Calculated properties

LAK on r²SCAN geometries gives a Zn atom (bonded to 4 O; 3.24 Å from the defect) at an O vacancy holding one H (charge +1; as H on metal; the missing O was bonded to 1 Ga and 2 Zn; nearest metals Ga at 1.7 Å, Zn at 1.9 Å, Zn at 2.9 Å, Ga at 3.4 Å and Zn at 3.4 Å) in amorphous 1:1:4 indium-gallium-zinc oxide (remark: such values missed their lab check; a learned potential made the glass) a nuclear quadrupole coupling constant C_Q of ⁶⁷Zn of 15.2 MHz.
r²SCAN gives a Zn atom (bonded to 4 O; 3.85 Å from the defect) at an O vacancy holding one H (charge -1; as H on metal; the missing O was bonded to 2 In and 2 Ga; nearest metals Ga at 1.8 Å, Ga at 2.3 Å, In at 2.5 Å, Zn at 3.4 Å and In at 3.5 Å) in a-InGaZnO$_{4}$ (cooling rate 270 K/ps) (remark: such values missed their lab check; a learned potential made the glass; the structure isn't a minimum in HSE06; it may ionize in a larger cell; metals trap two of the electrons, and in HSE06 such forms are almost never as stable as charge +1; includes a lasting rearrangement of the glass) a nuclear quadrupole coupling constant C_Q of ⁶⁷Zn of 19.4 MHz and an electric-field-gradient (EFG) asymmetry η of 0.65.
PBE0-D3(BJ)//ωB97X-D3(BJ) gives the gas-phase electron-impact dissociative ionization e + ReH$_{4}$ → ReH$_{3}$⁺ + H + 2e (remark: not checked against measurements) a thermodynamic threshold (T = 0 K) of 10.41 eV.
rev-vdW-DF2//r²SCAN+rVV10 gives Hf(NEt2)4 adsorbed on Si(100)-(2×1), with one OH and one H on each dimer, and every OH on the same side of the row (molecularly adsorbed at 0.42 per nm²) (remark: not checked against measurements; at best metastable, as a reacted form is lower in r2SCAN+rVV10) an adsorption energy (negative if bound) of -0.96 eV.
r²SCAN gives an In atom (neighbours O at 2.10, 2.11, 2.13, 2.26, 2.31 and 2.34 Å; nearest metal Ga at 3.09 Å; 4.88 Å from the defect) at an O vacancy (charge +1; the missing O was bonded to 3 Ga; nearest metals Ga at 1.9 Å, Ga at 2.0 Å, Ga at 2.5 Å, In at 3.2 Å and Ga at 3.3 Å) in In-Ga-O in the amorphous phase (In:Ga at. ratio 1:2) (remark: not checked against measurements; a learned potential made the glass; it may ionize in a larger cell; this method's Ga and In couplings were 30 to 70% too small in two measured radicals; the isotropic part lacks core polarization; this form is never the stable one in HSE06) an A$_{iso}$(¹¹⁵In) of 104 MHz, a smallest-magnitude principal value of the ¹¹⁵In hyperfine tensor of 102 MHz, a ¹¹⁵In HFCC (intermediate-magnitude principal component) of 103 MHz and a largest-magnitude principal value of the ¹¹⁵In hyperfine tensor of 106 MHz.
r²SCAN gives an O atom (bonded to 2 In, 1 Ga and 1 Zn; 3.56 Å from the defect) at an O vacancy (charge 0; the missing O was bonded to 1 In and 2 Ga; nearest metals Ga at 1.3 Å, Ga at 1.6 Å, In at 2.2 Å, In at 3.4 Å and Ga at 3.4 Å) in amorphous In-Ga-Zn oxide (In:Ga:Zn = 1:4:1) (remark: such values missed their lab check; a learned potential made the glass) a ¹⁷O C_Q of -3.16 MHz and an electric-field-gradient (EFG) asymmetry η of 0.85.
RPBE on rescaled PBEsol geometries predicts that (0001) cleavage through a layer of substitutional As on Co sites in Co in P6$_{3}$/mmc (Γ_As = 4.78 nm⁻² (1 per 4 primitive 2D cells), cell charge q = 0, cleaved between atomic planes spaced by 1.98 Å) (remark: the same calculation in PBEsol missed its lab check) has a change in relaxed work of separation per As atom (bulk-to-surface segregation energy, negative if embrittling) of -1.37 eV and a relative change in relaxed W$_{sep}$ vs. the pure crystal of -26.4 %.
optB88-vdW//rev-vdW-DF2 predicts that MoO2I adsorbed on Mo(110) (remark: the same calculation in rev-vdW-DF2 missed its lab check on binding energies; a bond is so stretched that an adsorbate may be little more than its pieces; some starts fell apart, so it may be short-lived) has a harmonic free energy of adsorption at 10 Pa and 200 °C of -4.70 eV, a harmonic free energy of adsorption at 10 Pa and 300 °C of -4.39 eV and a harmonic free energy of adsorption at 10 Pa and 400 °C of -4.08 eV.